Calculated properties

## Sr7Sn(BO3)6 [#148]
HSE06 results
ΔEf: -2.81 eV/atom

## Mg2ZnBeTe4 [#82]
r²SCAN results
ΔEf: -0.76 eV/atom

## ordered AlSb0.5As0.5 [#31]
r²SCAN+rVV10 results
ΔEf: -0.39 eV/atom

## Rb12SiTe3F10 [Im-3m]
HSE06 results
ΔEf: -2.37 eV/atom

## ordered CdTe0.875Se0.125 [#216]
r²SCAN+rVV10 results
ΔEf: -0.54 eV/atom

## YIrSe3 [#62]
r²SCAN results
ΔEf: -1.22 eV/atom

## TiRh2Cu [#131]
r²SCAN results
ΔEf: -0.57 eV/atom

## Mg2RuCl6 [C2/m]
r²SCANh results
ΔEf: -1.69 eV/atom

## BaZrN2 [#129]
r²SCANh results
ΔEf: -1.54 eV/atom

## NpTe3 [#11]
r²SCAN+rVV10 results
ΔEf: -0.83 eV/atom

## MgBe3Se4 [#115]
r²SCAN results
ΔEf: -1.02 eV/atom

## CsScRu(CN)6 [#216]
r²SCAN results
ΔEf: -0.39 eV/atom

## Cs2HgBe11NiHf12Te12 [P1]
r²SCAN+rVV10 results
ΔEf: -0.68 eV/atom

## Cu3Al15TeS23 [P1]
r²SCAN+rVV10 results
ΔEf: -1.13 eV/atom

## Ge3N4 [#220]
r²SCAN results
ΔEf: -0.11 eV/atom
experiment: Ge3N4 (phase not stated): formation enthalpy = -68.2 kJ/mol (298 K)

## Na2LuBiTe4 [P2/c]
r²SCAN+rVV10 results
ΔEf: -1.06 eV/atom